Simulation summary

Crystal  Symmetry  System  Method  Remark  Defect formation energy [eV]
tetragonal RuRhPt2Al4  P4mm, no. 99  neutral platinum-site vacancy (next to 8 Al, 5 Pt and 1 Ru), 32-site supercell, all Δμ = 0 relative to the elemental phases  HSE06  doubtful: it includes the strain energy of another functional's geometry  2.14
triclinic Ga5Al2As4Sb3  P1, no. 1  neutral arsenic-site vacancy (site 2 of 4), 42-site supercell, all Δμ = 0 relative to the elemental phases  MS-B86bl  doubtful: it includes the strain energy of another functional's geometry  2.96
monoclinic ordered Sc0.5Ga0.25Al0.25N  C2/m, no. 12  neutral gallium-site vacancy, 32-site supercell, all Δμ = 0 relative to the elemental phases  PBEsol  -  5.72
cubic ZrRuFeSn  F-43m, no. 216  neutral tin-site vacancy, 32-site supercell, all Δμ = 0 relative to the elemental phases  SevenNet-0 (machine-learned potential)  -  2.61
triclinic ordered NbW0.5Mo0.5Se4  P1, no. 1  neutral niobium-site vacancy (site 1 of 2), 24-site supercell, all Δμ = 0 relative to the elemental phases  r2SCAN-L  doubtful: it includes the strain energy of another functional's geometry  4.83
tetragonal NbWMo2Si8  I4/mmm, no. 139  neutral tungsten-on-molybdenum antisite, 24-site supercell, all Δμ = 0 relative to the elemental phases  WC  doubtful: it includes the strain energy of another functional's geometry  0.43
BaScAsO5  C2/c  neutral Sc vacancy, 32-atom cell, from the pure elements  HSE06  -  13.34
Y2Pd3CuGa4  P-4m2  neutral Y vacancy, 30-atom cell, from the pure elements  SOGGA  doubtful: it includes the strain energy of another functional's geometry  4.18
cubic ScRhZn4  F-43m, no. 216  neutral rhodium-site vacancy, 24-site supercell, all Δμ = 0 relative to the elemental phases  r2SCAN+D3(BJ)-ATM  doubtful  3.77
trigonal Ga2BP3  P3m1, no. 156  neutral boron-site vacancy (site 1 of 2), 48-site supercell, all Δμ = 0 relative to the elemental phases  MS1  doubtful: it includes the strain energy of another functional's geometry  2.33
Cd3ZnS4  Amm2  neutral Zn interstitial, 32-atom cell, from the pure elements  HSE06  -  2.59
ScF3  R-3c  neutral F vacancy, 32-atom cell, F-rich  r2SCAN  doubtful: it includes the strain energy of another functional's geometry  6.84
hexagonal Zr5Sn3S  P6_3/mcm, no. 193  neutral zirconium-site vacancy (17-fold site), 36-site supercell, all Δμ = 0 relative to the elemental phases  r2SCAN  -  2.39
Na2H4AlO4Cl  P4/nmm  neutral Cl vacancy, 48-atom cell, from the pure elements  r2SCAN+D4  -  4.79
monoclinic ordered In0.6Al0.4As  C2/m, no. 12  neutral aluminum-site vacancy, 30-site supercell, all Δμ = 0 relative to the elemental phases  BEEF-vdW  doubtful: it includes the strain energy of another functional's geometry  1.60
NbAuAl  P-6m2  neutral Nb vacancy, 36-atom cell, from the pure elements  r2SCAN+D3(BJ)+SOC  doubtful: it includes the strain energy of another functional's geometry  1.38